Simulation summary

Task: estimate the GGA-PBE result for Mn11Fe12C6 (space group Fm-3m).
Answer: magnetic moment 1.0 μB/atom

Q: What does AM05 give for L12 Pd3Fe (space group Pm-3m)?
A: The DOS within ~0.2 eV of EF is 0.903 states/eV per atom, the ⟨vF⟩ is 2.748 10⁵ m/s, the spin polarization P close to the Fermi level is -52.32 % and the maximum local spin moment is 3.261 Bohr magnetons.
In experiments on Pd3Fe (Pm-3m), the ordered moment is 3 μB (for Fe, atomically ordered, neutron diffraction).